Calculated properties

When Be substituting for Co in L10 CoPt (P4/mmm) (1 in 16) is calculated with HSE06 hybrid DFT (remark: doubtful: it includes the strain energy of another functional's geometry), the substitution energy is -0.61 eV.
When the Cd_Si defect in stishovite (O2Si) (P42/mnm) (1 in 16) is calculated with vdW-DF2, the substitution energy is 9.53 eV.
When the Zn_Mn defect in orthorhombic Au2Mn (Pnma) (1 in 8) is calculated with AM05 (remark: doubtful: it includes the strain energy of another functional's geometry), the substitution energy is -0.70 eV.
We ran DFT (PBEsol) on the Ca_La defect (next to 6 La, 2 Mg and 6 Zn) in orthorhombic ordered Mg0.25Zn0.75La (Pmmm) (1 in 16) and found that its substitution energy is 0.12 eV.
We ran PET-OMAD-S (machine-learned potential) on the Pt_Au defect in hexagonal Au3BaGa2 (P6/mmm) (1 in 18) and found that its substitution energy is -0.51 eV.
We ran DFT (PBEsol) on As substituting for S (site 1 of 3) in hexagonal Ga2S3 (P61) (1 in 18) (remark: doubtful) and found that its substitution energy is 1.84 eV.
When the Li_Pd defect in cubic PdZn7 (Fm-3m) (1 in 4) is calculated with HSE06 hybrid DFT (remark: doubtful), the substitution energy is 1.23 eV.
We ran rVV10 on the N_S defect (site 2 of 4) in triclinic MnS4Sb2 (P-1) (1 in 16) (remark: not the ground state; doubtful: the cells may differ in a second way, such as a distortion that only some of them made, so their differences needn't come from the stated change) and found that its substitution energy is 1.64 eV.
We ran r2SCAN meta-GGA on the H_O defect in cubic Gd2O3 (Ia-3) (1 in 24) and found that its substitution energy is 5.77 eV.
We ran r2SCAN meta-GGA on Tl substituting for Hg (site 1 of 3) in CdHg6SeTe6 (Imm2) (1 in 12) and found that its substitution energy is 0.42 eV.
We ran MACE-MPA-0 (machine-learned potential) on the Ag_Nb defect in rock-salt CNb (1 in 16) and found that its substitution energy is 5.03 eV.
We ran PET-OMAD-S (machine-learned potential) on the Mo_Ti defect in cubic CuNi4Ti (F-43m) (1 in 4) and found that its substitution energy is 1.59 eV.